First-principles data

the (11$\bar{2}$0) AuMg$_4$Pd$_3$ surface [#166] (t$_{film}$ = 6.7 Å) was studied in r2SCAN, where its mean nearest-neighbor separation equals 2.688 Å, its slab thickness d between the centres of the outermost atoms equals 4.675 Å and its separation of the closest pair of atoms equals 2.620 Å. Within vdW-DF-C09, the (11-20) surface of Mg3TiRh4 [R-3m] (10.9 Å film) (remark: doubtful: it includes the strain energy of another functional's geometry) is found to have a specific surface energy of 2.13 J/m².